| Crystal | Space group | System | Functional | Remark | Surface energy σ [J/m2] |
|---|---|---|---|---|---|
| B2 ZrCo(110) surface | No. 221 | 6.7-Å-thick slab | PBEsol+SOC | not the ground state; doubtful: it includes the strain energy of another functional's geometry | 1.81 |
| MgHg2Se3 | Imm2 | (100) surface, 10.8 Å film | BEEF-vdW | doubtful: it includes the strain energy of another functional's geometry | 0.29 |
| Cd3HgSeTe3(010) surface | No. 8 | 6.8-Å-thick slab | r2SCAN meta-GGA | - | 0.26 |
| indium tin iodide (InSnI3) | No. 12 | (110) face, 8.6-Å-thick slab | r2SCAN-L | doubtful: it includes the strain energy of another functional's geometry | 0.10 |
| Ta5Au intermetallic | No. 65 | (100) face, 3.4-Å-thick slab | DFT (PBEsol) | - | 2.75 |
| lanthanum gold arsenide (LaAuAs) | No. 156 | (11-20) face, 11.0-Å-thick slab | r2SCAN meta-GGA | doubtful: it includes the strain energy of another functional's geometry | 0.76 |
| Ca3PtGa3Sn2 intermetallic | No. 189 | (10-10) face, 18.7-Å-thick slab | HSE06 hybrid DFT | doubtful: it includes the strain energy of another functional's geometry | 0.81 |
| Ir2Co5 intermetallic | No. 12 | (001) face, 11.2-Å-thick slab | DFT (PBEsol) | - | 3.10 |